Calculations on cubic CaO(100) covered by cubic BaTe(100) with r2SCAN+rVV10 yield a work of separation per unit area of 0.485 J/m2, a smallest cross-interface atomic separation of 2.94 Å and an interfacial dipole of 0.874 eV.

Calculations on the cubic CoAl(110)/orthorhombic CaSnO3(001) contact with r2SCAN+rVV10 with HSE06 band edges (remark: this method failed a lab check: a barrier's change between two metals on one substrate) yield a barrier height ΦBn of 0.182 eV and a barrier height ΦBp of 4.03 eV.

With r2SCAN+rVV10, we obtain for body-centered cubic Na(100) covered by B1 NdTe(100) a work of separation per unit area of 0.412 J/m2, a smallest cross-interface atomic separation of 3.04 Å and an interfacial contact potential of 0.609 eV.

Calculations on Cu(111) on top of olivine-type Mg2SiO4(100) with r2SCAN+rVV10 with HSE06 band edges yield a barrier height ΦBn of 3.62 eV.